Simulation summary

## InGaZnO$_{4}$ (amorphous, low density, 5.24 g/cm³), O atom (bonded to 3 In at 2.05 to 2.16 Å), pristine, quenched model 3
LAK on r2SCAN geometries results
remark: such values missed their lab check; a learned potential made the glass
C_Q(¹⁷O): 4.65 MHz

## a-InGaZnO (In:Ga:Zn = 5:1:3), O atom (bonded to 3 In and 1 Zn; 2.96 Å from the defect) (the lower in coupling of 2 such) at an O vacancy holding one H (charge -1; as H on metal; the missing O was bonded to 1 Ga and 2 Zn; nearest metals In at 1.6 Å, In at 1.8 Å, Zn at 1.9 Å, Zn at 3.5 Å and In at 3.6 Å)
LAK on r2SCAN geometries results
remark: such values missed their lab check; a learned potential made the glass; it may ionize in a larger cell; metals trap two of the electrons, and in HSE06 such forms are almost never as stable as charge +1
C_Q(¹⁷O): 0.76 MHz

## amorphous In-Ga oxide (In:Ga = 3:1), O atom (bonded to 2 In and 1 Ga; 3.13 Å from the defect) at interstitial H (charge -1; as a hydroxyl; nearest metals In at 2.6 Å, Ga at 2.8 Å, Ga at 2.8 Å, In at 2.9 Å and Ga at 3.0 Å)
HSE06 on r2SCAN geometries results
remark: such values missed their lab check; a learned potential made the glass; it may ionize in a larger cell; metals trap two of the electrons, and in HSE06 such forms are almost never as stable as charge +1
C_Q(¹⁷O): 4.75 MHz

## a-InGaZnO (In:Ga:Zn = 4:1:1), O atom (bonded to 2 In and 1 Ga; 1.66 Å from the defect) at interstitial H (charge +1; as a hydroxyl; nearest metals In at 2.7 Å, Ga at 2.7 Å, In at 2.7 Å, In at 2.8 Å and In at 2.9 Å)
HSE06 on r2SCAN geometries results
remark: such values missed their lab check; a learned potential made the glass
C_Q(¹⁷O): 3.06 MHz

## a-InGaZnO (In:Ga:Zn = 1:1:4), O atom (bonded to 2 Ga and 1 Zn; 3.66 Å from the defect) at an O vacancy (charge +2; the missing O was bonded to 1 In, 1 Ga and 2 Zn; nearest metals Zn at 1.7 Å, Zn at 2.1 Å, Ga at 2.3 Å, In at 2.7 Å and Zn at 3.1 Å)
DFT-r2SCAN results
remark: such values missed their lab check; a learned potential made the glass
C_Q(¹⁷O): 5.34 MHz
asymmetry parameter η of the electric field gradient tensor: 0.48

## a-InGaZnO (In:Ga:Zn = 4:2:3), O atom (bonded to 2 In and 1 Zn; 2.95 Å from the defect) at an O vacancy holding one H (charge +1; as H on metal; the missing O was bonded to 1 In, 1 Ga and 2 Zn; nearest metals Ga at 1.7 Å, Zn at 2.1 Å, In at 2.5 Å, Zn at 2.8 Å and Zn at 3.5 Å)
HSE06 on r2SCAN geometries results
remark: such values missed their lab check; a learned potential made the glass
C_Q(¹⁷O): 4.92 MHz

## amorphous In-Ga-Zn oxide (In:Ga:Zn = 3:1:2), O atom (bonded to 1 In, 1 Ga and 1 Zn; 3.79 Å from the defect) at an O vacancy holding one H (charge +1; as H on metal; the missing O was bonded to 1 In and 3 Zn; nearest metals Zn at 2.0 Å, In at 2.1 Å, Zn at 2.4 Å, Zn at 2.5 Å and Zn at 3.4 Å)
LAK on r2SCAN geometries results
remark: such values missed their lab check; a learned potential made the glass
C_Q(¹⁷O): 4.54 MHz